Calculated properties

1. the reaction SiH3Cl* → SiH2Cl* + H* on Si-terminated MnP-type RhSi(011) (axes b < a < c): r²SCAN+rVV10//rev-vdW-DF2 (remark: the same calculation in rev-vdW-DF2 missed its lab check) activation energy from the adsorbed reactant 0.20 eV, apparent activation energy relative to the gas-phase reactant -0.49 eV
2. clean (100)-oriented TiN surface, reaction Hacac → acac* + H* (by O-H scission, with the H going to the surface's N; Hacac = acetylacetone (enol)), lateral cell area: 1.16 nm²: r²SCAN+rVV10 length of the new H-N bond in the product 1.03 Å
3. monoclinic HfO2, F-H pair (F_{O}–H_{i}), charge -1, spin 1/2, on the O site with 3 Hf at a mean 2.08 Å, about C1 symmetry, nucleus: Hf with 7 O at 2.05 to 2.26 Å, 3.41 Å from the atom with the most spin: PBEsol on HSE06 geometries (remark: this charge is never the stable one) spin density integrated over the atom's Voronoi cell 0.021 electrons
4. 3C-SiC (F-43m), Ir on Si's site, in its lowest form at each charge: DD-r²SCAN (remark: not checked against measurements) donor level (+/0) above E_v 2.03 eV, ∂(ε(+1/0) − E_VBM)/∂P 4 meV/GPa, shift per unit pressure of the (+1/0) trap depth measured from the conduction band edge, E_C − E_T -6 meV/GPa
5. Si28B6P4O75 model of BPSG with three B and two P for every 14 Si, reaction P-O + H2 → P-H + H-O of one molecule with one P-O bond, one reaction site chosen for a low transition state: 1.56 Å bond, attacked P 4-fold coordinated by O, leaving O linked to 1 P and 1 Si at 152° from the bond: rev-vdW-DF2 on r²SCAN+rVV10 geometries (remark: not checked against measurements; the glass is a bond-switching model) energy of the pre-reaction complex relative to the gas-phase molecule and the bare glass 0.37 eV
6. amorphous SiO2 with 4.1 OH per nm², reaction O-H* + Ru(tmm)(CO)3 → O-Ru(CO)3(tmm·H)* (Ru(tmm)(CO)3 = tricarbonyl(trimethylenemethane)ruthenium) at a full inhibitor layer of trimethoxy(phenyl)silane (bound by SiPh(OMe)3 + H* → SiC8H11O2* + CH4O; 2.1 per nm²), 1.45 nm² cell, gas at 10 Pa: transition-state theory on ωB97M-V//r²SCAN+rVV10 (remark: not checked against measurements; one patch of a glass that a learned potential made; the slab has a lower form; with estimated vibrations) activation energy of the reaction from the adsorbed state, from the local Arrhenius slope at 250 °C 1.45 eV, log10 of the rate constant from the adsorbed state in s⁻¹ at 250 °C -2.1, log10(k_−1/s⁻¹) for the reverse step at 250 °C 3.9, log10 of the site-normalized forward reaction rate in s⁻¹ at 250 °C, treating the reaction as irreversible -9.5
7. amorphous indium-gallium oxide (2:1 In:Ga), In atom (bonded to 7 O; 2.70 Å from the defect) at interstitial H (charge +1; as a hydroxyl; nearest metals In at 2.4 Å, In at 2.6 Å, In at 2.7 Å, In at 2.7 Å and Ga at 2.9 Å): DFT-r2SCAN (remark: such values missed their lab check, which had only other elements; a learned potential made the glass; the sign means little, as η is near 1) ¹¹⁵In quadrupolar coupling constant C_Q -256 MHz, asymmetry parameter of the nuclear quadrupole interaction 0.98
8. one Cd atom on free-standing pristine monolayer 1T-HfSe2: r²SCAN+rVV10 (remark: this method missed its lab check) E_ads at the most favorable site, referenced to the isolated atom, positive for binding 0.25 eV, lowest-energy-site energy with respect to bulk cadmium 1.07 eV
9. wurtzite ZnO (No. 186), N interstitial defect (N_{i}), charge 0, Cs symmetry, local vibrational mode: the 3rd highest of 3, in a phonon gap: DFT-r2SCAN (remark: its lab check passed, but had no case like this) Δω_harm (¹⁴N → ¹⁵N at the defect N) -2.7 cm-1, harmonic wavenumber shift Δν for ¹⁸O-for-¹⁶O substitution at one oxygen atom 1.37 Å from the defect's nitrogen -6.9 cm-1
10. As2Se3 glass, reaction As-As + H2O → As-OH + H-As of one molecule with one As-As bond, at one 2.57 Å bond picked as typical, with the attacked As bonded to 2 Se and 1 As, and the leaving As to 2 Se and 1 As at angles of 96° and 97° to the bond: PBE0-D3(BJ) on r²SCAN+rVV10 geometries (remark: not checked against measurements; a learned potential made the glass) energy of the pre-reaction complex relative to the gas-phase molecule and the bare glass -0.27 eV
11. amorphous indium gallium zinc oxide with an atomic ratio of In:Ga:Zn = 1:3:6, Zn atom (neighbours O at 1.91, 1.93 and 1.98 Å; nearest metal Zn at 2.87 Å; 3.93 Å from the defect) at an O vacancy holding one H (charge 0; as H on metal; the missing O was bonded to 1 Ga and 3 Zn; nearest metals Zn at 1.8 Å, Ga at 1.9 Å, Zn at 2.2 Å, Zn at 2.7 Å and Zn at 3.5 Å): LAK on r²SCAN geometries (remark: not checked against measurements; a learned potential made the glass; it may ionize in a larger cell; the isotropic part lacks core polarization; this form is never the stable one in HSE06) ⁶⁷Zn Fermi contact coupling constant 55.8 MHz, ⁶⁷Zn hyperfine tensor eigenvalue closest to zero 50.2 MHz, ⁶⁷Zn hyperfine principal value (intermediate in magnitude) 52.5 MHz, ⁶⁷Zn hyperfine coupling A_zz (largest-magnitude principal value) 64.6 MHz
12. gas-phase dissociative electron attachment e⁻ + AlMe3(C2H4) → AlMe2(C2H4) + CH3⁻: r²SCAN-D4//ωB97X-D3(BJ) (remark: not checked against measurements) 0 K thermochemical limit for the reaction 2.45 eV
13. bond cleavage in CH3CH2C* yielding CH3CHC* + H* on ε-TaN(10-11) terminated by N atoms: RPBE//rev-vdW-DF2 (remark: the barrier may be too low, as DFT didn't follow the whole path) activation energy from the adsorbed reactant 0.57 eV
14. Pt(001)/w-AlN(0001)/Pt(001) capacitor in short circuit, ferroelectric: 8 cation layers, single domain, electrodes: FCC Pt strained to the ferroelectric, interfaces: abrupt: LDA on r²SCAN+rVV10 geometries (remark: not checked against measurements) internal electric field along the film normal (positive along the polarization) 0.7 MV/cm
15. GaF3(01-12) with one added GaF3 unit, reaction Ga* + 3 F* + 2 Hhfac(g) → GaF(hfac)2(g) + 2 HF(g) at the added Ga atom (originally bonded to 6 F), 2.01 nm² cell: RPBE//r²SCAN+rVV10 (remark: r2SCAN+rVV10 missed its lab check on which materials etch) overall energy of reaction per atom etched 0.56 eV
16. isolated neutral Zn–Rh atom pair, lowest state identified, negative values mean the rhodium end is negative: scalar-relativistic r²SCAN dipole at 2.2 Å internuclear separation 0.77 D
17. electron-induced dipolar dissociation of gaseous BCl2(NH2) into Cl⁻ and BCl(NH2)⁺: ωB97M-V//ωB97X-D3(BJ) (remark: not checked against measurements) 0 K thermochemical limit for the reaction 8.36 eV
18. water-induced Ge–H bond rupture in GeH(SiH3)F–H, a cluster model for SiGe, in aqueous solution, neat H₂O, associative path, 3 added explicit H₂O: ωB97M-V/SMD//B3LYP-D4 (remark: this method missed its lab check; ωB97M-V's barriers for Ge and SiGe are far above those from measured etch rates) gas-phase electronic contribution to the activation free energy at 25 °C 147.0 kJ/mol, contribution of implicit solvation to the free energy of activation at 25 °C -44.1 kJ/mol, zero-point component ΔE_ZPE of the Gibbs activation energy at 25 °C -8.2 kJ/mol, thermal enthalpy part of the Gibbs energy barrier at 25 °C -1.2 kJ/mol, entropy term (-TΔS) of the free energy barrier at 25 °C 44.3 kJ/mol
19. isolated neutral Br–Pd atom pair, lowest electronic state found, relative to the separated-atom limit: scalar-relativistic PBE0 (remark: not checked against measurements) V(r = 0.7 Å) 772.2 eV, V(r = 0.8 Å) 476.6 eV, V(r = 0.9 Å) 294.1 eV, V(r = 1 Å) 180.0 eV, V(r = 1.1 Å) 110.9 eV, V(r = 1.2 Å) 68.96 eV
20. amorphous In-Ga-Zn oxide (In:Ga:Zn = 1:3:2), O atom (bonded to 2 Ga and 1 Zn at 1.83 to 1.94 Å), defect-free, quenched sample 2: LAK on r²SCAN geometries (remark: such values missed their lab check; a learned potential made the glass) ¹⁷O QCC (C_Q) 4.71 MHz
21. amorphous Si3N4 with 4.3×10¹⁴ cm⁻² NH2 and 4.3×10¹⁴ cm⁻² NH, reaction C2H5S2* → C2H4S + S* + H* at a full inhibitor layer of 1,2-ethanedithiol (bound by ethanedithiol + NH2* → C2H5S2* + NH3; 3.4 per nm²), lateral cell area: 1.16 nm²: transition-state theory on optB88-vdW//r²SCAN+rVV10 (remark: r2SCAN+rVV10 missed its lab check on layers' densities and losses; its edge-sharing tetrahedra may be unusually reactive; one patch of a glass that a learned potential made; other bonds change too; the reference surface relaxed to a lower form; the slab has a lower form) log₁₀ of the net reaction rate per surface site (s⁻¹) at 150 °C, side reactions ignored -12.3, log₁₀ of the net reaction rate per surface site (s⁻¹) at 250 °C, side reactions ignored -7.6, log₁₀ of the net reaction rate per surface site (s⁻¹) at 350 °C, side reactions ignored -4.4, log₁₀ of the net reaction rate per surface site (s⁻¹) at 450 °C, side reactions ignored -2.1
22. clean monoclinic ZrO2(-111) surface, surface Zr atom (bonded to 6 O, and to N of the adsorbate; 0.9 Å below the adsorbate-free surface's top heavy atom; one of 2 alike) beside intact adsorbed HfCp(NMe2)3, 0.75 nm⁻² coverage: HSE06 ΔSCF on r²SCAN+rVV10 geometries (remark: its lab check passed, but had no case like this; its calibration, in a metal, may not carry over; less sure for a transition metal in a compound) Zr 3d5/2 XPS binding energy referred to the vacuum level of the surface before adsorption and calibrated to a single measured peak 186.45 eV
23. rock-salt TaC (Fm-3m), interstitial B, in the lowest form on its migration path: DFT-r2SCAN (remark: a rival form or path lies close; not checked against measurements) relaxation volume 7.6 Å³
24. reaction Rh(acac)(CO)2* → Rh(CH3C(O)CHC(CH2)O)(CO)2* + H* on Rh(211), acac: acetylacetonate: rev-vdW-DF2 (remark: this method missed its lab check) activation energy from the adsorbed reactant 0.53 eV, apparent activation energy relative to the gas-phase reactant -3.59 eV